Simulation summary

Formula, System, Functional, Remark, Result
intact O site in the near-interface region of amorphous Al2O3 on SnO(001), "6.1 Å into the amorphous Al2O3 from interface 2, total charge +1, reaction: O-H → H on another O, sought towards the channel's middle", r²SCAN+rVV10 + harmonic transition-state theory, "one path at one site in one model; only H's modes are counted, with one too many at the saddle; no tunnelling; not checked against measurements", "H/D KIE for the forward step at 125 °C 1.5; H/D KIE for the forward step at 400 °C 1.3; kinetic isotope effect on the reverse rate constant, kH/kD, at 125 °C 1.5; kinetic isotope effect on the reverse rate constant, kH/kD, at 400 °C 1.3"
adsorbate-free Ir(111), "N atom (bonded to 2 C and Al) of intact adsorbed Al(NMe2)3, adsorbed at an areal density of 0.98/nm²", r²SCAN on r²SCAN+rVV10 geometries, -, "Bader charge on N in the ground state -1.48 e; net Bader charge of the core-ionized nitrogen atom, core-hole charge included -1.28 e; ΔN_Bader of the adsorbate (core-hole state minus ground state, overestimates charge transfer) 0.51"